Within GFN1-xTB (tight binding), GaAlAs2 (C222) (+3% biaxial strain in the (010) plane) is found to have a strain energy of 9.517 meV/atom and an average of the two in-plane principal stresses (tension taken as positive) of 2.122 GPa.
Within PET-OMAD-S (machine-learned potential), Ti4CdAlC2 (P-6m2) (-1.6% biaxial strain in the (10-10) plane) is found to have a strain energy of 6.012 meV/atom and an average of the two in-plane principal stresses (tension taken as positive) of -4.316 GPa.
Within CHGNet 0.3.0 (machine-learned potential), NbMoGe2Si2 (F222) (-0.75% uniaxial strain along [100]) is found to have a strain energy of 0.243 meV/atom and a uniaxial normal stress (compression negative) of -0.577 GPa.
Sc4InN5 (I4/mmm) (+1% uniaxial strain along [110]) was studied in DFT (PBEsol), where its strain energy equals 1.084 meV/atom and its uniaxial normal stress (compression negative) equals 3.144 GPa.
An ultrathin sheet of GeSb2S4 (+1% biaxial strain in its plane) was studied in DFT (PBEsol), where its strain energy equals 1.222 meV/atom.
Within PET-OMat-S (machine-learned potential), NaLuO2 (I41/amd) (+0.75% biaxial strain in the (001) plane) is found to have a strain energy of 1.121 meV/atom and an average of the two in-plane principal stresses (tension taken as positive) of 1.839 GPa.
An ultrathin sheet of Tl4O3 (-2% biaxial strain in its plane) was studied in DFT (PBEsol), where its strain energy equals 5.004 meV/atom and its mean in-plane 2D stress (positive = tensile) equals -1.699 N/m.
Within r2SCAN+D4, trigonal Te (+2% uniaxial strain along [1-100], other dimensions held) is found to have a strain energy of 1.078 meV/atom and a uniaxial normal stress (compression negative) of 0.471 GPa.
Within PET-OMat-S (machine-learned potential), Hf3Zr3Al2N2 (Amm2) (+2.4% biaxial strain in the (100) plane) is found to have a strain energy of 14.64 meV/atom and an average of the two in-plane principal stresses (tension taken as positive) of 5.442 GPa.
B2 TiZn (-1.6% biaxial strain in the (001) plane) was studied in DFT (PBE), where its strain energy equals 2.993 meV/atom and its average of the two in-plane principal stresses (tension taken as positive) equals -1.449 GPa.
Within DFT-LDA, In5AlAs6 (P3m1) (-2.25% biaxial strain in the (0001) plane, other dimensions held) (remark: doubtful) is found to have a strain energy of 13.33 meV/atom.
Within PET-OMAD-S+D3(BJ) (machine-learned potential), GeSc2TiO6 (R3) (+1% biaxial strain in the (0001) plane) is found to have a strain energy of 1.855 meV/atom and an average of the two in-plane principal stresses (tension taken as positive) of 2.653 GPa.